First-principles data

With DFT-LDA, we obtain for CNH6F (R3m) (+1% biaxial strain in the (0001) plane) an elastic strain energy of 0.191 meV per atom and a mean biaxial stress (tension positive) of 0.483 GPa.